First-principles data

Within r2SCAN, an O atom (bonded to 1 In, 1 Ga and 2 Zn; 3.18 Å from the defect) at an O vacancy (charge +2; the missing O was bonded to 2 In and 2 Ga; nearest metals Ga at 2.2 Å, In at 2.3 Å, Ga at 2.3 Å, In at 2.7 Å and Zn at 3.0 Å) in InGaZnO₄ with an amorphous structure (remark: not checked against measurements; a learned potential made the glass; includes a lasting rearrangement of the glass; without the cell's charged background, about 0.2 eV higher per unit of positive charge; with the core hole its sign may differ) is found to have an O 1s BE shift (initial state only) vs. mean O BE of the defect-free film of 0.46 eV and a ΔEB(O 1s, initial state) with respect to the same site in the defect-free cell of 0.26 eV.